{"compound": "Tl₂Cs₂BrCl₅", "space_group": "I4mm", "system": "uniaxial strain ε = -2.4% along [100]", "method": "GGA-PBEsol", "volume per atom [A^3/atom]": 34.4}